compound & symmetry & theory & calculated band gap [eV] \\
\hline
K$_{2}$PbZn$_{2}$Se$_{4}$ & C2/m, #12 & hybrid DFT (HSE06) & 2.03 \\